{"compound": "[Fe(OH)3(H2O)3] in water", "system": "distorted octahedral, sextet", "method": "ωB97M-V/SMD//B3LYP-D4 with no outer waters", "energy of the highest occupied molecular orbital [eV]": -10.058, "LUMO level (possibly a diffuse orbital) [eV]": 0.019, "ΔE_solv (continuum model) [kJ/mol]": -260.9, "net dipole moment [D]": 18.65}
{"compound": "4-atom In cluster on the bare m-HfO2(-111) surface", "system": "not reacted with the substrate", "method": "DFT-PBEsol", "remark": "the same calculation in r2SCAN+rVV10 missed its lab check", "energy of the heaped or upright form less the flat-lying form [eV]": 0.20}
{"compound": "WSi2", "space_group": "I4/mmm", "system": "Mg_W center, chemical potentials bounded by the elemental phases or spontaneous vacancy formation, competing compounds not considered", "method": "optB86b-vdW on r2SCAN geometries", "remark": "not checked against measurements; may not be converged with the cell's size", "Mg impurity formation energy in the W-rich limit, referenced to bulk Mg [eV]": 2.76, "Mg impurity formation energy in the Si-rich limit, referenced to bulk Mg [eV]": 1.84}
{"compound": "wurtzite GaN with Dy on 8.33% of the cation sites", "system": "stress-free, one quasi-random Ga44Dy4N48 cell", "method": "DFT (LDA)", "remark": "not checked against measurements", "ε11^S (static, ⊥ c)": 10.27, "static dielectric constant along c at fixed strain": 11.68}
{"compound": "reaction Ir(CH3CH(CH2)CH3)(CO)3* → Ir(CH3C(CH2)CH3)(CO)3* + H* on Al/Ir-terminated IrAl(110)", "method": "harmonic transition-state theory on optB88-vdW//rev-vdW-DF2", "remark": "the same calculation in rev-vdW-DF2 missed its lab check on barriers; further bonds break past the saddle", "log10 k_fwd (s⁻¹) at 200 °C": 7.6, "log10 k_fwd (s⁻¹) at 300 °C": 8.6, "log10 k_fwd (s⁻¹) at 400 °C": 9.3, "log10 of the reverse rate coefficient in s⁻¹ per surface site at 300 °C, for unit coverages of the reacting species": 5.6}
{"compound": "Ag", "space_group": "Fm-3m", "system": "freestanding [100]-oriented nanowire, 1.55 nm in diameter,, 45 atoms per period", "method": "PBEsol on rescaled r2SCAN geometries", "density of states at the Fermi level [states/(eV atom)]": 0.252}
{"compound": "NH2/H-terminated AlN(10-10) (one NH2 on each surface Al, one H on each surface N)", "system": "band of the Hf-Cl stretch of Cl bonded to Hf (one mode per cell) at the reacting site after the step N-H* + HfCl4 → N-HfCl3* + HCl, 0.9 nm² per periodic cell", "method": "r2SCAN+rVV10", "remark": "noisy force constants; the product may have lower forms; less sure, as it couples to atoms that were held", "harm. freq. [cm⁻¹]": 361, "ω_harm (D in place of H) [cm⁻¹]": 360}
{"compound": "methyl-terminated amorphous SiO2 (model SiOCH, 2.8 Si-CH3 nm⁻² and 1.4 OH nm⁻²) with MoOCl4 chemisorbed via O-H* + MoOCl4 → O-MoOCl3* + HCl", "system": "reaction MoOCl3* + H2 → MoHOCl2* + HCl, 1.45 nm² surface unit cell, gas-phase pressure of 10 Pa", "method": "transition-state theory on HSE06-D3(BJ)//r2SCAN+rVV10", "remark": "not checked against measurements; one patch of a glass that a learned potential made; the reference surface relaxed to a lower form; the slab may have a lower form", "log10 of the net rate per site in s⁻¹ at 150 °C, ignoring competing reactions": -11.2, "log10 of the net rate per site in s⁻¹ at 250 °C, ignoring competing reactions": -8.6, "log10 of the net rate per site in s⁻¹ at 350 °C, ignoring competing reactions": -6.8, "log10 of the net rate per site in s⁻¹ at 450 °C, ignoring competing reactions": -5.5}
{"compound": "single niobium atom adsorbed on the Nb/Si-terminated (11-20) facet of NbSi2 in the C40 structure", "system": "ideal surface with the energetically preferred termination", "method": "RPBE", "remark": "the same calculation in r2SCAN missed its lab check on pure metals' adatoms; a lower path may exist; may not be converged with the cell's size; this ideal face wouldn't be stable in equilibrium", "migration barrier along [001] [eV]": 3.00, "Ea of diffusion ∥ [001], formation energy included, stoichiometric crystal at 300 °C [eV]": 4.24, "migration barrier along [001] relative to the lowest metastable state on the path [eV]": 1.74}
{"compound": "gaseous tris(dimethylamino)arsine (As(NMe2)3)", "system": "C atom (bonded to 3 H and N; one of 6 alike), isolated molecule", "method": "HSE06 ΔSCF on r2SCAN+rVV10 geometries", "remark": "its lab check passed, but lacked some of these elements", "EB(C 1s) (E_vac = 0, calibrated to one experimental line) [eV]": 290.91, "C 1s chemical shift referenced to the carbon atom bonded to 4 H in the free CH4 molecule [eV]": 0.07}
{"compound": "alpha-Al2O3", "system": "vacancy-assisted diffusion of substitutional C on O sites, path: the lowest for long-range travel, charge -2", "method": "hybrid DFT (HSE06)", "remark": "not checked against measurements", "migration energy ΔEm [eV]": 4.93}
{"compound": "Si(111), with one H on each top Si atom", "system": "etch step (*Si)SiH2F + HF(g) → *SiH + SiH2F2(g) (HF breaking the last Si-Si back bond), 1.15 nm² cell", "method": "rev-vdW-DF2//r2SCAN+rVV10", "remark": "not checked against measurements", "adsorption energy before reaction (negative if bound) [eV]": -0.27, "E_rxn, isolated reactants to isolated products [eV]": -1.20, "reaction energy before product desorption, relative to the separated reactants [eV]": -1.30, "desorption energy of the volatile product [eV]": 0.10}
{"compound": "amorphous 3:1:2 indium-gallium-zinc oxide", "system": "O atom (bonded to 3 In and 1 Zn at 1.99 to 2.39 Å), melt-quench model no. 6, without defects", "method": "r2SCAN with semicore states", "remark": "such values missed their lab check; a learned potential made the glass", "C_Q (e²qQ/h) of ¹⁷O [MHz]": -1.72}
{"compound": "the gas-phase dissociation SiMe2(OSiMe3)2⁺ → (CH3)3SiOSi(CH3)2OSi(CH2)(CH3)2 + H⁺", "system": "parent molecule: octamethyltrisiloxane", "method": "ωB97M-V//ωB97X-D3(BJ)", "remark": "not checked against measurements", "ΔE of dissociation at 0 K [eV]": 8.84}
{"compound": "clean wurtzite ZnO(10-10) surface", "system": "reaction Zn* + Ga(CH3)3(g) → [1 Ga in Zn's place, with 1 CH3 adsorbed]* + Zn(CH3)2(g) at a top Zn atom (originally bonded to 3 O), 1.34 nm² slab cell", "method": "HSE06-D3(BJ)//r2SCAN+rVV10", "remark": "not checked against measurements", "conversion-step reaction energy (negative = exothermic) [eV]": -1.07}
{"compound": "adsorbed SiHI3 on Si-terminated tetragonal MoSi2(112)", "method": "optB88-vdW//rev-vdW-DF2", "remark": "the same calculation in rev-vdW-DF2 missed its lab check on binding energies; a pose with a barely broken bond is lower; some starts fell apart, so it may be short-lived", "adsorption free energy in the harmonic approximation at 200 °C and 10 Pa [eV]": 0.47, "adsorption free energy in the harmonic approximation at 300 °C and 10 Pa [eV]": 0.73, "adsorption free energy in the harmonic approximation at 400 °C and 10 Pa [eV]": 1.00}
{"compound": "bare tungsten(110)", "system": "reaction MoOCl4 → MoOCl3* + Cl* at a full inhibitor layer of aniline (bound by aniline → C6H6N* + ½ H2; 2.0 per nm²), less one molecule per cell,, 1.48 nm² surface unit cell, gas-phase pressure of 10 Pa", "method": "transition-state theory on rev-vdW-DF2//r2SCAN+rVV10", "remark": "not checked against measurements; with estimated vibrations", "lg(k/s⁻¹) for the reaction starting from the adsorbed state, 400 °C": 11.7}
{"compound": "a-Ga2O3", "system": "Ga atom (neighbours O at 1.84, 1.86, 1.86 and 1.86 Å; nearest metal Ga at 3.08 Å; 4.13 Å from the defect) at an O vacancy holding one H (charge 0; as H on metal; the missing O was bonded to 3 Ga; nearest metals Ga at 1.7 Å, Ga at 1.9 Å, Ga at 2.1 Å, Ga at 2.8 Å and Ga at 3.1 Å)", "method": "HSE06 on r2SCAN geometries", "remark": "a learned potential made the glass; this form is never the stable one in HSE06", "l = 0 component of the spin population in the atom's PAW augmentation sphere [electrons]": 0.011, "np↑ − np↓ within the atomic PAW sphere [electrons]": 0.009, "d-projected spin population within the atomic PAW sphere [electrons]": 0.002}
{"compound": "single gas-phase pair of neutral Rb and Sb atoms", "system": "lowest-energy electronic state found", "method": "scalar-relativistic r2SCAN", "relative energy E_rel of the second-lowest vs. the lowest electronic configuration found at 0.35 Å [eV]": 0.85, "relative energy E_rel of the second-lowest vs. the lowest electronic configuration found at 0.4 Å [eV]": 0.60, "relative energy E_rel of the second-lowest vs. the lowest electronic configuration found at 0.5 Å [eV]": 0.67, "relative energy E_rel of the second-lowest vs. the lowest electronic configuration found at 0.7 Å [eV]": 0.17, "relative energy E_rel of the second-lowest vs. the lowest electronic configuration found at 0.8 Å [eV]": 0.87, "relative energy E_rel of the second-lowest vs. the lowest electronic configuration found at 2.2 Å [eV]": 0.61}
{"compound": "gaseous GaCpCl2", "system": "name: dichloro(cyclopentadienyl)gallium", "method": "ωB97X-D3(BJ)", "max ∠(Cl–Ga–Cp) [°]": 142}
{"compound": "gas-phase ligand exchange between SiHCl3 and AlCl3 to form SiCl4 and AlHCl2", "method": "ωB97X-D3(BJ)", "singlet TS entropy relative to isolated reactants (T = 298 K, p = 1 bar) [J/(mol K)]": -167.6, "zero-point energy correction to the activation enthalpy from separated reactants (singlet pathway) [kJ/mol]": 3.3}
{"compound": "single gas-phase pair of neutral K and Zn atoms", "system": "energies in the center-of-mass system, classical scattering by the repulsive branch of the lowest state identified", "method": "scalar-relativistic r2SCAN", "remark": "not checked against measurements", "transport cross-section σtr at E = 100 eV [Å²]": 3.44, "transport cross-section σtr at E = 300 eV [Å²]": 1.97, "transport cross-section σtr at E = 1000 eV [Å²]": 1.02, "transport cross-section σtr at E = 3000 eV [Å²]": 0.504}
{"compound": "Ir(111)-(2×2) with 0.25 ML of O in fcc sites", "system": "O atom (bonded to C) of intact adsorbed COS, coverage 0.98 × 10¹⁴ cm⁻²", "method": "RPBE ΔSCF on r2SCAN+rVV10 geometries", "remark": "its lab check passed, but had no case like this; at best metastable, as a reacted form is lower", "binding energy of the O 1s photoemission line (zero at the Fermi level, calibrated using one measured line) [eV]": 530.23}
{"compound": "amorphous TiO2 with 4.1 OH per nm², carrying the product of O-H* + Ru(EtCp)2 → O-Ru(EtCp)* + EtCpH", "system": "reaction Ru(EtCp)* + H2 → RuH(EtCp)* + H* (with that H on an atom that held the fragment), 1.46 nm² cell", "method": "r2SCAN+rVV10", "remark": "one patch of a glass that a learned potential made", "H–O bond length of the newly formed bond in the product [Å]": 0.96, "Ru–H bond length of the newly formed bond in the product [Å]": 1.66}
{"compound": "the gas-phase ion-pair formation e⁻ + Ni(N2) → Ni⁻ + N2⁺ + e⁻", "method": "r2SCAN-D4//ωB97X-D3(BJ)", "remark": "not checked against measurements", "thermodynamic threshold (T = 0 K) [eV]": 15.47}
{"compound": "Σ11(113)[1-10] STGB in bcc Fe", "method": "RPBE", "remark": "the same calculation in r2SCAN missed its lab check", "GB energy [J/m2]": 1.433}
{"compound": "single Rh adatom on the Rh_0.75Bi_0.25 surface alloy on Rh(111) (alloyed in the top layer only)", "method": "RPBE", "remark": "the same calculation in r2SCAN+rVV10 missed its lab check on metal adatoms; the added element's arrangement is assumed", "adatom adsorption energy, E_ads = E(slab+atom) − E(slab) − E(atom) [eV]": -3.456}
{"compound": "wurtzite CdSe", "space_group": "P63mc", "system": "Si_Se center", "method": "r2SCAN+rVV10", "remark": "the spin is unsure", "number of singly occupied orbitals in the +4 charge state": 0.0, "number of singly occupied orbitals in the +3 charge state": 1, "number of singly occupied orbitals in the +2 charge state": 0.0, "number of singly occupied orbitals in the -1 charge state": 1, "local magnetic moment on the Si atom in charge state +3, within its PAW sphere [μ_B]": 0.18, "local magnetic moment on the Si atom in charge state -1, within its PAW sphere [μ_B]": 0.18}
{"compound": "GaN (wurtzite), Y content 33.3% of cation sites", "system": "(0001) film, +1% epitaxial strain, one Ga32Y16N48 SQS supercell", "method": "r2SCAN+rVV10", "density [g cm⁻³]": 5.601, "effective polar optical phonon frequency in the plane normal to c [cm⁻¹]": 473, "ω_eff,∥ of the polar phonons (∥ c) [cm⁻¹]": 381}
{"compound": "rhombohedral Sb2Te3", "system": "As_Te center, 6c Wyckoff site, 3 Sb neighbors, mean distance 3.00 Å", "method": "r2SCAN+rVV10 with HSE06 band edges", "remark": "this method missed its lab check", "most positive stable charge [e]": 0.00, "minimum stable charge q_min [e]": -1}
{"compound": "SiF4 adsorbed on Si-terminated ZrSi2(021) (axes c < a < b)", "method": "optB88-vdW//rev-vdW-DF2", "remark": "the same calculation in rev-vdW-DF2 missed its lab check on binding energies", "adsorption free energy in the harmonic approximation at 200 °C and 10 Pa [eV]": 0.79, "adsorption free energy in the harmonic approximation at 300 °C and 10 Pa [eV]": 1.00, "adsorption free energy in the harmonic approximation at 400 °C and 10 Pa [eV]": 1.20}
{"compound": "gaseous ZnMe2(NCMe)⁻", "system": "doublet, anion of: (acetonitrile)dimethylzinc", "method": "ωB97X-D3(BJ)", "remark": "the ion is at best metastable", "zero-point energy EZP [eV]": 3.089}